r2SCAN with HSE06 band edges gives a Li-on-Sr substitution in tetragonal SrHfO3 (remark: The perfect crystal gains by a distortion that a defect or a carrier set off in another calculation, so it is probably unstable at 0 K, and these numbers are for the undistorted form) a zero phonon line (electron capture at charge 0) of 4.77 eV, a relaxation energy (electron capture at charge 0) of 1.11 eV, a mean phonon energy (electron capture at charge 0) of 53 meV, a lower bound on the Huang Rhys factor (electron capture at charge 0) of 21.0, a classical barrier to nonradiative capture (electron capture at charge 0) of 3.01 eV and an emission peak if radiative (electron capture at charge 0) of 3.66 eV. HSE06 hybrid DFT predicts that Cd on Ga's site next to N on P's site in zinc-blende GaP (F-43m) has a binding energy (positive if they attract) (Fermi level at the valence band's top) of 0.45 eV, a binding energy (positive if they attract) (Fermi level at mid-gap) of 0.45 eV, a binding energy (positive if they attract) (Fermi level at the conduction band's bottom) of 0.45 eV and a binding energy (positive if they attract) (between neutral defects) of 0.45 eV. r2SCAN with HSE06 band edges predicts that a Mg-on-Ga substitution in Sr5Ga6O14 (P2_1/c) (at (0.27, 0.09, 0.75) on a 4e lattice site) has a unpaired electrons (charge +2) of 1, a unpaired electrons (charge +1) of 0.00, a unpaired electrons (charge 0) of 1 and a unpaired electrons (charge -1) of 0.00. r2SCAN meta-GGA predicts that migration of the Si interstitial in ZnSe (doubly positive) has a migration barrier (in all three dimensions) of 0.63 eV. r2SCAN meta-GGA gives ErCuSn(11-21) (P6_3/mmc) (outermost layer Er, subsurface CuSn and, on the other side, outermost layer CuSn, subsurface Er) a mean surface energy of 1.41 J/m² and a mean tensile surface stress averaged over directions of 1.1 N/m. r2SCAN+rVV10 gives a neutral vacancy on the Sb sublattice in ordered Sb2Se1.5S1.5 (Pmc2_1) (Wyck. 2b, frac. coords. 0.5 0.42 0.94, Sb-rich environment) a formation energy of 2.29 eV. r2SCAN with HSE06 band edges gives Mg on Dy's site in BaDy2PdO5 (P4/mbm) (in the growth that favours it most) (remark: further charges may be stable) a formation energy with Fermi level at valence band top (charge 0) of 1.91 eV and a formation energy with Fermi level at valence band top (charge -1) of 2.55 eV. r2SCAN meta-GGA predicts that SrNdCuS3(101) (Pnma) (outermost layer Cu, subsurface S and S) has a surface energy of 0.62 J/m². r2SCAN with HSE06 band edges gives F on O's site in La4Al2O9 (P21/c) (site 4e at 0.43 0 0.11) (remark: further charges may be stable) a unpaired electrons (charge +1) of 0.00 and a unpaired electrons (charge 0) of 1. r2SCAN meta-GGA gives orthorhombic AgInS2(110) (outermost layer AgS, subsurface AgS and InS) an outer atoms move out from slab middle (S) of 0.28 Å and an outer atoms move out from slab middle (Ag) of -0.65 Å. r2SCAN with HSE06 band edges predicts that a Co interstitial defect in 3C-SiC has a transition level above valence band (+3/+1) of 0.27 eV, a transition level below conduction band (+3/+1) of 1.96 eV, a transition level above valence band (+1/0) of 1.41 eV, a transition level below conduction band (+1/0) of 0.82 eV, a transition level above valence band (0/-1) of 1.80 eV and a transition level below conduction band (0/-1) of 0.43 eV. r2SCAN with HSE06 band edges gives a vacancy on the Se sublattice in Cu2Al2Se3S (C2) (Wyckoff site 2a, x = 0, y = 0.73, z = 0) an emission width at 300 K (hole capture at charge -1) of 0.25 eV. HSE06 hybrid DFT predicts that an Al-on-Mg substitution in MgCdGe2As4 (I-4) (remark: further charges may be stable) has a transition level above valence band (+1/0) of 1.11 eV and a transition level below conduction band (+1/0) of 0.00 eV. r2SCAN+rVV10 with HSE06 band edges predicts that a vacancy on the I sublattice in BiI3 (P-31m) (host decomposition products as atomic reservoirs) (remark: further charges may be stable) has a formation energy with Fermi level in mid gap of 1.00 eV. r2SCAN with HSE06 band edges predicts that a H interstitial defect in Cu2CdGeTeS3 (Cm) (growth conditions giving the lowest defect formation energy) has a formation energy with Fermi level at valence band top (charge +1) of 0.93 eV, a formation energy with Fermi level at valence band top (charge 0) of 1.79 eV and a formation energy with Fermi level at valence band top (charge -1) of 3.01 eV. r2SCAN+rVV10 predicts that the (10-11) surface of As2Se3 (P-3m1) (ending in As over 3 Se) has a tensile surface stress averaged over directions of 0.3 N/m. HSE06 hybrid DFT predicts that the N-N pair (N_O–N_O) in InGaZnO4 (P2/m) (ordered alloy) (remark: N_O–N_O(+3) may not be converged) has a transition level above valence band (+3/+2) of 1.86 eV and a transition level below conduction band (+3/+2) of 1.12 eV. r2SCAN meta-GGA gives CoPt3(111) (Pm-3m) (outermost layer CoPt3, subsurface CoPt3) a work function of 5.30 eV. r2SCAN+U+rVV10 predicts that CrF5(010) (Pbcm) (outermost layer a half layer of F, subsurface F, from the bulk band edges) has an electron affinity of 8.32 eV. r2SCAN+rVV10 with HSE06 band edges predicts that a vacancy on the S sublattice in BaGeSiS4 (P2_1/m) (Wyckoff 4f, x = 0.29, y = 0.5, z = 0.59) (remark: further charges may be stable) has a transition level above valence band (+2/0) of 1.26 eV, a transition level below conduction band (+2/0) of 2.14 eV, a transition level above valence band (0/-1) of 2.83 eV, a transition level below conduction band (0/-1) of 0.57 eV, a transition level above valence band (-1/-2) of 3.20 eV and a transition level below conduction band (-1/-2) of 0.20 eV. r2SCAN with HSE06 band edges predicts that a S-on-F substitution in BaGa(BO3)F2 (P6_3/m) (growth conditions giving the lowest defect formation energy) (remark: further charges may be stable) has a formation energy with Fermi level in mid gap of 2.39 eV. r2SCAN meta-GGA gives Sc4O4S3(100) (Amm2) (outermost layer a half layer of ScOS, subsurface ScO, from the bulk band edges) an ionization potential of 5.17 eV. r2SCAN+rVV10 predicts that Ag2GeTeS2(100) (Imm2) (outermost layer Ag2GeTeS2, subsurface Ag2GeTeS2, from the bulk band edges) has an electron affinity of 4.86 eV. r2SCAN+rVV10 with HSE06 band edges gives a Nd-on-Sr substitution in Sr6SeS5 (C2/m) (Wyckoff position 4i (0.25, 0, 0.75), at the chemical potential limit that most favours the defect) (remark: further charges may be stable) a formation energy with Fermi level in mid gap of -0.91 eV. r2SCAN+U+rVV10 gives Tl3Ni2F7 (Cmmm) an energy above hull of 7 meV/atom, a density of 8.02 g/cm³ and a formation energy with spin-orbit coupling of -2.072 eV/atom. r2SCAN meta-GGA predicts that a random substitutional alloy of Lu2Ti1.3Sn0.7O7 (Fd-3m) has a volume of 11.8 Å³ per atom. HSE06 hybrid DFT gives YAgSe2(010) (P2_12_12_1) (outermost layer Se, subsurface Se and YAg, from the bulk band edges) an ionization potential of 6.30 eV. HSE06 hybrid DFT gives the N-H pair (N_S–H_i) in 2H-WS2 (P6_3/mmc) a binding energy (positive if they attract) (N_S(-1) + H_i(+1) → N_S–H_i(0)) of 3.01 eV. HSE06 hybrid DFT gives the (110) surface of pyrochlore Y2Ti2O7 (Fd-3m) (ending in half a plane of YTi over 2 O, from the bulk band edges) an ionization potential of 7.02 eV. r2SCAN meta-GGA predicts that a random substitutional alloy of Cr0.375Hf0.625O2 (P2_1/c) has a volume of 10.6 Å³ per atom. r2SCAN+rVV10 predicts that MnS2 (P21/m) has a computed layer band gap of 0.62 eV. r2SCAN meta-GGA predicts that TbNbO4(110) (C2/c) (outermost layer TbO, subsurface O, from the bulk band edges) (remark: 4f levels left out) has an electron affinity of 1.47 eV.